1. CsFe2KS4 [C2], element: Fe: PBEsol+U+V mean U by linear response 5.28 eV, mean V to the ligands by linear response 0.46 eV, d share of the valence-band top by PBEsol+U+V 8 %
2. RbK4I4Br [I4/m]: r2SCAN+rVV10 volume 42.5 Å³/atom
3. CuLuS2 [Pnma]: DFT (PBE) density 6.28 g/cm³, energy above competing phases 6 meV/atom, cohesive energy 4.79 eV/atom
4. Cs4F13Ti3 [I-4m2]: r2SCAN+U density 4.10 g/cm³, energy above competing phases 47 meV/atom
5. GdMnB2 [Pnma]: DFT (r2SCAN) shear modulus 105 GPa, Young's modulus 244 GPa
6. Be4CaPt4 [P42/n]: DFT (r2SCAN) formation energy -0.74 eV/atom
7. CoCrH2O4 [P-3m1]: r2SCAN+rVV10 formation energy -1.61 eV/atom
8. Ag2Ba2Se3 [R-3m]: DFT (PBE) density 5.78 g/cm³, energy above competing phases 5 meV/atom, cohesive energy 3.62 eV/atom